Calculated properties

antimonselite (diantimony triselenide), Hf_{Sb} defect, on the 4c site with 5 Se neighbours at a mean 2.84 Å; HSE06 hybrid DFT; shortest Hf–Se separation, defect charge +1: 2.62 Å; displacement of Hf from the lattice site in charge state +1: 0.15 Å; shortest Hf–Se separation, defect charge -1: 2.73 Å; displacement of Hf from the lattice site in charge state -1: 0.42 Å